DFT results

OH-covered amorphous SiO2 (4.1 nm⁻²), etch step (*O)2SiF2 + HF(g) + NH3(g) → (*O)SiF3 + *OH + NH3(g) (HF breaking the Si-O back bond, with NH3 as the proton's relay; once the site has reacted with 1 HF), Si site, starting bonds (Å): F 1.57, F 1.57, O 1.61, O 1.61, cell 1.45 nm² | transition-state theory on HSE06-D3(BJ)//r²SCAN+rVV10 (remark: r2SCAN+rVV10 missed its lab check on barriers; one patch of a glass that a learned potential made; one site of one small amorphous model; the products lie above the transition state; the surface is metastable, as it has a lower form) | log10 of the surface reaction rate constant in s⁻¹ at 25 °C, from the adsorbed state 0.7 | log10 of the surface reaction rate constant in s⁻¹ at 250 °C, from the adsorbed state 6.0 | log10 of the surface reaction rate constant in s⁻¹ at 600 °C, from the adsorbed state 8.8